Calculations on Zr4Rh (space group Cc) with r2SCAN meta-GGA yield a mean Bader basin volume (Zr) of 19.5 Å³ and a mean Bader basin volume (Rh) of 27.3 Å³.
Calculations on LiYbPd2Sn4 (space group #38) with r2SCAN meta-GGA yield a mean Bader basin volume (Li) of 4.3 Å³, a mean Bader basin volume (Yb) of 17.2 Å³, a mean Bader basin volume (Pd) of 23.4 Å³ and a mean Bader basin volume (Sn) of 26.6 Å³.